Task: estimate the PET-OMat-S (machine-learned potential) result for Nb6CN2(10-10) surface (P-31m) (9.2 Å film).
Answer: specific surface energy 2.4 J/m²

Task: estimate the hybrid DFT (HSE06) result for the (11-20) surface of La2PAs (R-3m) (4.3 Å film) (remark: doubtful: this k-mesh is coarse for a metal).
Answer: valence band maximum below the vacuum level 3.9 eV